DFT results

Hf6NiSb2 (P-62m), (11-20) surface; the study of adsorption in HSE06 (starting from r2SCAN's structures); adsorption energy of H by HSE06 -1.392 eV
CoNi8 (I4/mmm); r2SCAN+rVV10; bulk modulus 231 GPa
Ni3Pt4Zn (I4/mmm); r²SCAN; density 15.85 g/cm³; energy above competing phases 8 meV/atom; cohesive energy 5.02 eV/atom; states at Fermi level 0.75 per eV per atom
TiTa2B2(201) slab (P4/mbm); r²SCAN; surface energy 3.05 J/m2